Calculations on YRh4B4 in P42/nmc (r2SCAN structure) with LAK + Boltzmann transport with a constant mean free path (remark: the same calculation in r2SCAN missed its lab check) yield an apparent carrier density from the size of the mean Hall coefficient at 295 K of 3.90 ×10²² cm⁻³ and a Hall mobility at 295 K per nm of mean free path of 1.17 cm²/(V s).